Simulation summary

Formula  Case  Functional  Remark  Shortest non-bonded adsorbate H to surface O distance [angstrom]  Largest change in d(Si–N) from the free to the adsorbed molecule [angstrom]  Largest change in d(C–N) from the free to the adsorbed molecule [angstrom]
SiMe3(NEt2) adsorbed on amorphous SiO2 with 4.1 F per nm²  coverage 0.69 per nm², intact  r2SCAN+rVV10  one small patch, and a learned potential made the glass; the surface is metastable, as it has a lower form  2.54  0.016  0.010